Computed values

At the transition-state theory on r²SCAN+rVV10 level, the reaction MoO2Cl2 → MoO2Cl* + Cl* at a full inhibitor layer of (dimethylamino)trimethylsilane (bound by SiMe3(NMe2) → SiC5H14N* + ½ H2; 2.2 per nm²) on bare ruthenium(10-10) (0.92 nm² cell, gas at 10 Pa) (remark: not checked against measurements; r2SCAN+rVV10's magnetism here may be an artefact; the product can fall back, so it assumes a further step that takes 1 s; with estimated vibrations) shows a log10 of the net rate per site in s⁻¹, ignoring competing reactions (250 °C) of 0.1, a log10 of the net rate per site in s⁻¹, ignoring competing reactions (400 °C) of 0.0 and a log10 of the net rate per site in s⁻¹, ignoring competing reactions (550 °C) of 0.0. According to transition-state theory on optB88-vdW//r²SCAN+rVV10, the reaction Al(iBu)3 → C12H26Al* + H* (by C-H scission; Al(iBu)3 = triisobutylaluminium) at a full inhibitor layer of (dimethylamino)trimethylsilane (bound by SiMe3(NMe2) → SiC5H14N* + ½ H2; 2.0 per nm²) on bare W(110) (1.48 nm² cell, gas at 10 Pa) (remark: not checked against measurements; assumes that the H is carried off; the inhibitors move aside, over an unknown barrier; with estimated vibrations) has a log10 of the net rate per site in s⁻¹, ignoring competing reactions (150 °C) of -9.0, a log10 of the net rate per site in s⁻¹, ignoring competing reactions (250 °C) of -8.0 and a log10 of the net rate per site in s⁻¹, ignoring competing reactions (350 °C) of -7.3. According to transition-state theory on rev-vdW-DF2//r²SCAN+rVV10, the reaction O-[C3H9Si]* + Hf(OtBu)4 → O-Hf(OtBu)3* + [C3H9Si]OtBu (Hf(OtBu)4 = tetrakis(tert-butoxo)hafnium) at a full inhibitor layer of (dimethylamino)trimethylsilane (bound by SiMe3(NMe2) + H* → SiC3H9* + C2H7N; 2.5 per nm²) on a-HfO2 with an OH site density of 6.7 sites/nm² (1.19 nm² cell, gas at 10 Pa) (remark: not checked against measurements; crowded by its periodic images; one patch of a glass that a learned potential made; with estimated vibrations) has a log10 of the net rate per site in s⁻¹, ignoring competing reactions (150 °C) of -23.5, a log10 of the net rate per site in s⁻¹, ignoring competing reactions (250 °C) of -20.3 and a log10 of the net rate per site in s⁻¹, ignoring competing reactions (350 °C) of -18.1. At the transition-state theory on optB88-vdW//r²SCAN+rVV10 level, the reaction O-H* + Ta(NtBu)(NMe2)3 → O-Ta(NtBu)(NMe2)2* + HNMe2 (Ta(NtBu)(NMe2)3 = (tert-butylimido)tris(dimethylamido)tantalum) at a full inhibitor layer of (dimethylamino)trimethylsilane (bound by SiMe3(NMe2) + H* → SiC3H9* + C2H7N; 2.8 per nm²) on amorphous SiO2 with 4.1 OH per nm² (1.45 nm² cell, gas at 10 Pa) (remark: not checked against measurements; from a constrained structure, not a true saddle; one patch of a glass that a learned potential made; the slab has a lower form; with estimated vibrations) shows a log10 of the net rate per site in s⁻¹, ignoring competing reactions (150 °C) of -18.3, a log10 of the net rate per site in s⁻¹, ignoring competing reactions (250 °C) of -15.6 and a log10 of the net rate per site in s⁻¹, ignoring competing reactions (350 °C) of -13.8. At the transition-state theory on r²SCAN+rVV10 level, the reaction ZrCp(NMe2)3 → C11H22N3Zr* + H* (by C-H scission, with the H going to the surface's N; ZrCp(NMe2)3 = (cyclopentadienyl)tris(dimethylamido)zirconium) on bare TiN(100) (1.16 nm² cell, gas at 10 Pa) (remark: this method missed its lab check on sticking probabilities; crowded by its periodic images; the product can fall back, so it assumes a further step that takes 1 s; with estimated vibrations) shows a log10 of the net rate per site in s⁻¹, ignoring competing reactions (150 °C) of -10.7, a log10 of the net rate per site in s⁻¹, ignoring competing reactions (250 °C) of -8.4, a log10 of the net rate per site in s⁻¹, ignoring competing reactions (350 °C) of -7.5 and a log10 of the net rate per site in s⁻¹, ignoring competing reactions (450 °C) of -8.8. At the transition-state theory on optB88-vdW//r²SCAN+rVV10 level, the reaction Ta(NtBu)(NMe2)3 → Ta(NtBu)(NMe2)2* + NMe2* (Ta(NtBu)(NMe2)3 = (tert-butylimido)tris(dimethylamido)tantalum) on bare Cu(111) (1.48 nm² cell, gas at 10 Pa) (remark: r2SCAN+rVV10 missed its lab check on sticking probabilities; the product can fall back, so it assumes a further step that takes 1 s) shows a log10 of the net rate per site in s⁻¹, ignoring competing reactions (150 °C) of 1.6, a log10 of the net rate per site in s⁻¹, ignoring competing reactions (250 °C) of -1.7, a log10 of the net rate per site in s⁻¹, ignoring competing reactions (350 °C) of -3.9 and a log10 of the net rate per site in s⁻¹, ignoring competing reactions (450 °C) of -5.6.